Q: What does DD-r²SCAN give for the V_In-Zn_In complex in bixbyite In2O3 (In sites: CN = 6 to O, d_avg = 2.18 Å, and CN = 6 to O, d_avg = 2.19 Å, M = 2 μB (q = 0), 1 μB (q = -1)) (remark: the carrier changes its orbital on the way; the host also self-traps holes; from an extrapolated curve; such barriers missed their lab check, and real ones can be far lower)?
A: The classical hole-capture energy barrier from the crossing of the configuration-coordinate curves, initial charge -1 is 0.05 eV and the hole capture barrier from Marcus theory (initial charge state -1) is 0.03 eV.

Task: estimate the RPBE result for a 6-atom Nb cluster on bare CoSi2(111), ending in a Si-Co-Si trilayer (unreacted with the surface) (remark: the same calculation in r2SCAN+rVV10 missed its lab check; a larger cell may hold a lower, longer shape; the flat form isn't level).
Answer: E(heaped or upright) − E(flat-lying) -0.23 eV

Q: What does HISS give for the N_i-Sc_Ga complex in wurtzite GaN [P63mc, hexagonal] (total magnetic moment 1 μB for q = 0 and 0 μB for q = -1) (remark: such values missed their lab check)?
A: The emission FWHM at 0 K for hole capture in charge state -1 is 0.45 eV.

Q: What does rev-vdW-DF2 give for dmbd adsorbed on Al/Ru-terminated RuAl(110) (dmbd: 2,3-dimethylbutadiene)?
A: The ΔZPE_ads is 0.01 eV, the net charge of the adsorbed species by Bader analysis is -0.46 e, the adsorption-induced work function change at a coverage of one adsorbate per 1.01 nm² is -0.63 eV and the highest-frequency harmonic mode of the adsorbate is 3083 1/cm.